Simulation summary

SrAu2Ga2 in P4/nmm, at 3 GPa
functional: MS-PBEl
D(E) averaged from about 0.2 eV below to about 0.2 eV above E<sub>F</sub>: 0.414 states/eV per atom